First-principles data

PBE+D3(BJ) predicts that As₂Sb₂SeTe₅ (Pm) has a volume per atom of 28.2 Å³/atom.

rev-vdW-DF2 gives PtSSe (C2/m) a volume per atom of 19.4 Å³/atom.

PBE+D3(BJ) predicts that MnBi₂Se₂Te₂ (R3m) has a volume per atom of 27.8 Å³/atom.

SevenNet-l3i5 (machine-learned potential) gives Mg₂Zn₃CdO₆ (Cm) a volume per atom of 13.1 Å³/atom.

PET-MAD-S 1.6 (machine-learned potential) predicts that Si₄GeSn₃ (Pmm2) has a volume per atom of 25.5 Å³/atom.

DFT (PBE) gives Ag2BrI (C2/m) a volume per atom of 27.2 Å³/atom.

DFT (PBEsol) gives Al₂AsSb (P3m1) a volume per atom of 26.0 Å³/atom.

DFT (PBEsol) gives Ti₂NbN₃ (Immm) a volume per atom of 9.7 Å³/atom.